Calculated properties

According to DFT-r2SCAN, Th3InC2 (P63/mmc) has a heat of formation of -0.4 eV per atom.
At the DFT-r2SCAN level, AgInPo$_{4}$Zn$_{2}$ (No. 82) shows a heat of formation of -0.3 eV per atom.
According to DFT-r2SCAN, FeGa$_{2}$Mn (No. 123) has a heat of formation of -0.2 eV per atom.
At the HSEsol level, BaC$_{4}$O$_{4}$ (No. 140) shows a heat of formation of -1.2 eV per atom.
According to DFT-r2SCAN, Be$_{2}$GeN$_{4}$Si (No. 82) has a heat of formation of -1.1 eV per atom.
At the DFT-r2SCAN level, MgFe2 (Fd-3m) shows a heat of formation of 0.2 eV per atom.
According to DFT-PBEsol, Ca$_{3}$Zn (No. 63) has a heat of formation of -0.1 eV per atom.
In experiments on Mn (β, P4332), the formation enthalpy is 2 kJ/mol (298 K). According to r2SCAN+rVV10, Mn (No. 229) has a heat of formation of 0.0 eV per atom.